According to PET-OMAD-S (machine-learned potential), cubic HfNb$_3$N$_4$ [Pm$\bar{3}$m] has a bulk elastic modulus of 309 GPa.